DFT results

When H interstitial near the interface of a-SiO2 and the (010) face of β-phase Ga2O3 (1.6 Å from interface 2 in a-SiO2, bonded to 1 O for q = +1 and to 1 Ga for q = -1) is calculated with DFT-HSE06 (remark: one site in one model; one charge is only metastable; the H stays a proton, with its electrons on the stack's own atoms; this method missed its lab check; includes rebonding), the vertical level above valence band of β-Ga2O3 (charge 0 to +1) is 2.47 eV, the Franck-Condon relaxation energy in charge state +1 after the vertical transition from 0 is 1.94 eV and the mass-weighted distortion ΔQ (+1/0) is 6.0 amu^½ Å. We ran DFT-HSE06 on a Li_Ga center in ordered Ga0.125Al0.875N in Cm, #8 (chemically ordered alloy) (remark: a charge may not be stable; a further charge may be stable) and found that its highest stable charge state is 3 e.